DFT results

Formula	System	Functional	Remark	Static permittivity perpendicular to c (at fixed strain)	Static permittivity along c (at fixed strain)
wurtzite Al0.67Sc0.33N with Ca on 4.17% of the cation sites and Hf on 4.17% of the cation sites	stress-free, one quasi-random Al28Sc16Hf2Ca2N48 cell	r2SCAN+rVV10	-	9.79	13.54
Ca and Si co-doped wurtzite GaN (8.33% and 8.33% of cation sites, respectively)	(0001) film at 0% biaxial strain, one quasi-random Ga40Ca4Si4N48 cell	DFT (PBEsol)	not checked against measurements	10.68	11.70